First-principles data

r2SCAN meta-GGA gives a neutral missing Sc atom (next to 1 Rh, 3 Sc and 12 Zn) in monoclinic Sc₃RhZn₈ (#8) (36-atom supercell) a density of electronic states g(E) within roughly 0.4 eV on either side of the Fermi level of 0.454 states/eV per atom.
r2SCAN meta-GGA gives neutral Pd on the Ag site in hexagonal PdAg₃ (#194) (24-atom supercell) (remark: doubtful) a density of electronic states g(E) within roughly 0.4 eV on either side of the Fermi level of 0.296 states/eV per atom.
AM05 gives tetragonal Ta₃Nb₃Co₄Cu₂ (#139) a density of electronic states g(E) within roughly 0.4 eV on either side of the Fermi level of 1.040 states/eV per atom.
r2SCAN+SOC gives tetragonal Pt₃Al (#140) a density of electronic states g(E) within roughly 0.4 eV on either side of the Fermi level of 0.497 states/eV per atom.
OFR2 gives monoclinic In₃Al₂N₃As₂ (#8) a density of electronic states g(E) within roughly 0.4 eV on either side of the Fermi level of 0.056 states/eV per atom.
OFR2 gives cubic ScAgCuAl (#216) a density of electronic states g(E) within roughly 0.4 eV on either side of the Fermi level of 0.402 states/eV per atom.
r2SCAN meta-GGA predicts that a neutral missing In atom (next to 2 Sb and 4 Se) in tetragonal In₄SbSe₃ (#139) (32-atom supercell) has a density of electronic states g(E) within roughly 0.4 eV on either side of the Fermi level of 0.289 states/eV per atom.
WC predicts that tetragonal NbNi₆In (#123) has a density of electronic states g(E) within roughly 0.4 eV on either side of the Fermi level of 0.456 states/eV per atom.
r2SCAN+SOC gives hexagonal Mg₃Hf₃Zr (#176) a density of electronic states g(E) within roughly 0.4 eV on either side of the Fermi level of 0.795 states/eV per atom.
r2SCAN meta-GGA gives cubic MgNbRuNi (#216) a density of electronic states g(E) within roughly 0.4 eV on either side of the Fermi level of 0.714 states/eV per atom.
HISS predicts that cubic WMo₃ (#223) has a density of electronic states g(E) within roughly 0.4 eV on either side of the Fermi level of 0.347 states/eV per atom.
DFT (PBEsol) gives a neutral Pt vacancy (site 1 of 4) in Ta2Pt9Ag (P4/mmm) (24-atom cell) a density of electronic states g(E) within roughly 0.4 eV on either side of the Fermi level of 0.469 states/eV per atom.
TPSS predicts that trigonal Fe₅Co (#164) (remark: doubtful: the cells may be in different spin or electronic states, so their differences needn't come from the stated change) has a density of electronic states g(E) within roughly 0.4 eV on either side of the Fermi level of 1.440 states/eV per atom.
DFT (PBEsol) gives substitutional N on the C site (next to 3 Hf and 3 W) in trigonal HfWNbC₃ (#156) (3.7% N-doped) a density of electronic states g(E) within roughly 0.4 eV on either side of the Fermi level of 0.344 states/eV per atom.
r2SCAN+D3(BJ) predicts that monoclinic Al₃Te₄ (#12) has a density of electronic states g(E) within roughly 0.4 eV on either side of the Fermi level of 0.200 states/eV per atom.
r2SCAN meta-GGA gives a neutral N interstitial in BaAuZnIn (R3m) (32-atom cell) a density of electronic states g(E) within roughly 0.4 eV on either side of the Fermi level of 0.512 states/eV per atom.
HISS gives a neutral Y vacancy (12-fold site) in Y2Ge (P31m) (27-atom cell) a density of electronic states g(E) within roughly 0.4 eV on either side of the Fermi level of 0.735 states/eV per atom.
HSE12s predicts that a neutral C interstitial in hexagonal HfNbN₂ (#187) (48-atom supercell) has a density of electronic states g(E) within roughly 0.4 eV on either side of the Fermi level of 0.232 states/eV per atom.
r2SCAN+rVV10 gives tetragonal MgMnP (#129) a density of electronic states g(E) within roughly 0.4 eV on either side of the Fermi level of 0.374 states/eV per atom, a spin polarisation of the electronic states near the Fermi level of 35.92 % and a largest local magnetic moment (spin contribution) of 2.420 μB.
r2SCAN+D3(BJ) gives substitutional Ga on the Zn site in orthorhombic Cu₂ZnSnO₄ (#25) (1/4 substitution) a density of electronic states g(E) within roughly 0.4 eV on either side of the Fermi level of 0.138 states/eV per atom, a spin polarisation of the electronic states near the Fermi level of -47.47 %, a cell spin magnetic moment of 3.011 μB and a largest local magnetic moment (spin contribution) of 0.626 μB.
r2SCAN meta-GGA predicts that a neutral H interstitial in hexagonal CaCuSb (#194) (24-atom supercell) (remark: doubtful: the average over energy may be far from the value at the Fermi level itself, and can even change the other way) has a density of electronic states g(E) within roughly 0.4 eV on either side of the Fermi level of 0.166 states/eV per atom.
r2SCAN meta-GGA predicts that Zn substituting for Al in hcp Al (P63/mmc) (1 in 48) has a density of electronic states g(E) within roughly 0.4 eV on either side of the Fermi level of 0.393 states/eV per atom.
r2SCAN meta-GGA gives substitutional Te on the Se site (site 1 of 3) in orthorhombic TaW₃S₂Se₆ (#25) (1/12 substitution) a density of electronic states g(E) within roughly 0.4 eV on either side of the Fermi level of 0.321 states/eV per atom.
r2SCAN+rVV10 predicts that monoclinic YCo₂Zn₁₀ (#12) has a density of electronic states g(E) within roughly 0.4 eV on either side of the Fermi level of 0.360 states/eV per atom, a spin polarisation of the electronic states near the Fermi level of -0.99 % and a largest local magnetic moment (spin contribution) of 1.549 μB.